First-principles data

Task: estimate the RPA on RPBE's orbitals, for r2SCAN's lowest face result for NaMg3Pt2Ga2 [P3m1].
Answer: surface formation energy calculated within the random-phase approximation (RPA) 0.46 J/m2

Q: What does RPA on RPBE's orbitals, for r2SCAN's lowest face give for α-Al2O3?
A: The surface formation energy calculated within the random-phase approximation (RPA) is 1.94 J/m2.

Q: What does RPA on RPBE's orbitals, for r2SCAN+rVV10's lowest face give for RaTe [Fm-3m]?
A: The surface formation energy calculated within the random-phase approximation (RPA) is 0.34 J/m2.

Q: What does RPA on RPBE's orbitals, for r2SCAN's lowest face give for HfTaC2 [R-3m]?
A: The surface formation energy calculated within the random-phase approximation (RPA) is 2.06 J/m2.

Q: What does RPA on RPBE's orbitals, for r2SCAN's lowest face give for Ba3Y2O5F2 [I4/mmm]?
A: The surface formation energy calculated within the random-phase approximation (RPA) is 0.46 J/m2.

Task: estimate the RPA on RPBE's orbitals, for r2SCAN's lowest face result for Ti2Re [P-3m1].
Answer: surface formation energy calculated within the random-phase approximation (RPA) 2.59 J/m2

Task: estimate the RPA on RPBE's orbitals, for r2SCAN+rVV10's lowest face result for K2HgB3CN2 [C2].
Answer: surface formation energy calculated within the random-phase approximation (RPA) 0.29 J/m2

Task: estimate the RPA on RPBE's orbitals, for r2SCAN's lowest face result for MgVOsIr [F-43m].
Answer: surface formation energy calculated within the random-phase approximation (RPA) 2.81 J/m2